Calculated properties

r2SCAN meta-GGA run on Ti2TaCo6Ge3 in I4/mmm, no. 139 finished: formation energy = -0.42 eV atom⁻¹
r²SCAN+rVV10 run on BaLu2S4 in Cmcm finished: theoretical density = 6.00 g/cm3, energy relative to competing phases = 34 meV/atom, atomisation energy per atom = 5.81 eV atom⁻¹ [experiment: BaLu2S4 (CaFe2O4 type, Pnma): density = 5.99 g/cm³ (X-ray density)]